Simulation summary

Crystal & Space group & Case & Theory & Remark & Result \\
\hline
ordered Sn$_{0.125}$Ge$_{0.6875}$Si$_{0.1875}$ & Pm & neutral Si-on-Ge antisite defect (site 5 of 11), vs. pure elements, 32 atoms/cell & r2SCAN meta-GGA & - & E$_{form}$ 0.1 eV \\
Sm$_{2}$CrMoO$_{8}$ & I$\bar{4}$m2 & - & HSE12s & doubtful: it includes the strain energy of another functional's geometry & alloy formation enthalpy from the I41/amd parent compounds SmCrO$_{4}$ and SmMoO$_{4}$ 64.29 meV/atom \\
CaCu5-type LaNi5 & P6/mmm & Zn substituting for Ni (6-fold site), 10% Zn & rSCAN & - & density of electronic states g(E) within roughly 0.4 eV on either side of the Fermi level 0.804 states/eV per atom; spin polarization ratio near the Fermi energy -37.80 %; net spin magnetisation per cell 2.104 μB; max. atomic spin moment m$_{s}$ 0.344 μB \\
ordered Ga$_{0.4}$Al$_{0.6}$ & R$\bar{3}$m & - & r2SCAN meta-GGA & - & cell length a 2.892 angstrom; unit cell dimension c 33.92 angstrom \\
MoNb$_{2}$AlC$_{3}$ & Cm & - & GGA-PBEsol & - & cell volume per atom 11 Å³ per atom \\
ScCoNiGa & F$\bar{4}$3m & - & r2SCAN meta-GGA & - & cell length a 5.995 angstrom \\
TaMo$_{2}$N$_{3}$ & P$\bar{3}$1m & - & GGA-PBEsol & - & softest optical mode frequency at q = 0 (negative if unstable) 148.1 cm⁻¹ \\
ScRhIn$_{5}$ & P4/mmm & substitutional Nb on the Sc site, 1 out of 4 & r2SCAN meta-GGA & - & density of electronic states g(E) within roughly 0.4 eV on either side of the Fermi level 0.364 states/eV per atom \\
Si2Te & Cmcm & sheet, 2 layers & r2SCAN+rVV10 & - & density of electronic states g(E) within roughly 0.2 eV on either side of the Fermi level 0.071 states/eV per atom \\
Zr$_{3}$Nb$_{3}$C$_{2}$N$_{4}$ & P4mm & substitutional Pb on the Nb site (site 1 of 3), 1 out of 12 & GGA-PBEsol & - & density of electronic states g(E) within roughly 0.4 eV on either side of the Fermi level 0.337 states/eV per atom \\
Zr$_{2}$GaC & R3m & substitutional Ge on the Ga site, 1 out of 7 & r2SCAN+SOC & - & density of electronic states g(E) within roughly 0.4 eV on either side of the Fermi level 0.358 states/eV per atom \\
Be$_{4}$B(100) surface & P4/nmm & 6.7 Å thick & GGA-PBEsol & - & surface energy 2.2 J/m2 \\
MgY2In9 & P4/mmm & - & r2SCAN meta-GGA & - & density of electronic states g(E) within roughly 0.4 eV on either side of the Fermi level 0.422 states/eV per atom \\
Li$_{3}$ClI$_{2}$ & Imm2 & neutral missing I atom, 30 atoms/cell & r2SCAN+rVV10 & - & net spin magnetisation per cell 1 μB; max. atomic spin moment m$_{s}$ 0.036 μB \\
Ta$_{2}$Nb$_{4}$Si$_{5}$ & C2/c & neutral missing Si atom (next to 5 Nb, 3 Si and 2 Ta), vs. pure elements, 44 atoms/cell & SOGGA & doubtful: it includes the strain energy of another functional's geometry & E$_{form}$ 2.9 eV \\
Ca$_{2}$Pd$_{6}$Ga & C2/m & substitutional Zn on the Pd site (11-fold site), 1 out of 24 & r2SCAN meta-GGA & - & cell length a 9.654 angstrom; cell parameter along the b axis 5.669 angstrom; unit cell dimension c 6.128 angstrom; d$_{avg}$ (doped site to nearest atom) 2.557 angstrom; relative change in volume per atom 0.008 % \\